Simulation summary

At the optB88-vdW level, C12H12S4 [P21/c] (under an applied pressure of 2 GPa) shows a reciprocal of the direction-averaged inverse hole effective mass of 0.739 m0.

At the LDA level, Al1 Au2 Ti2 Tl1 [P-4m2] shows a Debye temperature (elastic) of 272.1 K.

According to r²SCAN, Ga3 N8 Y5 [C222] (in the Sc5Ga3N8 lattice) (remark: doubtful) has a reciprocal of the direction-averaged inverse hole effective mass of 0.505 m0.

According to HSE, F1 Li1 Pb1 Se1 [P4/nmm] has a volume of 19.2 Å³ per atom.

According to GGA-PBEsol, Li6 O6 W1 [R-3] (in the Li6UO6 lattice) has a low-frequency dielectric constant of 12.0.

At the GGA-PBEsol level, As3 Cd1 In2 P1 Sn1 [Cm] (Cm-ordered, unlike-pair fraction 67%) shows a volume of 27.4 Å³ per atom.

At the MS-B86bl level, Al5 Rh4 Ti1 [P4/mmm] (-1.5% biaxial strain parallel to (001)) shows a calculated band gap of 0.00 eV.

At the AM05 level, Ti2AlC MAX phase [P63/mmc] shows an average DOS within approximately ±0.2 eV of the Fermi level of 0.344 states/eV per atom.

At the WC level, Ba2 H2 Se1 [I4/mmm] (remark: doubtful: it includes the strain energy of another functional's geometry) shows a formation enthalpy of -1.11 eV/atom.

According to TPSS, Br6 Cs1 V1 [F-43m] has a calculated band gap of 0.46 eV.

At the HSE level, Al3 Ba2 Ga1 O8 [P3] shows a volume of 15.2 Å³ per atom.

At the GGA-PBEsol level, Al1 Ga1 Ni2 Sn1 [P2/m] shows a formation enthalpy of -0.41 eV/atom.

According to LDA, Au1 Br6 Se2 [P-1] (under an applied pressure of 4 GPa) has an average DOS within approximately ±0.2 eV of the Fermi level of 0.315 states/eV per atom.

According to HSE12s, S6 Sn1 Ti1 Zr1 [R3] has a calculated band gap of 1.34 eV.

At the HISS+SOC level, Sc3Pt4Zn2 [C2/m] shows an average DOS within approximately ±0.2 eV of the Fermi level of 0.313 states/eV per atom.

At the r²SCAN+rVV10 level, Al1 In1 Sc4 Si4 [P4/m] shows a reflectance R at λ = 589 nm of 52.29 %, a RI at 589 nm of 3.880, an absorption index k at 589 nm of 2.952, a RI at 193 nm of 1.577 and an absorption index k at 193 nm of 2.412.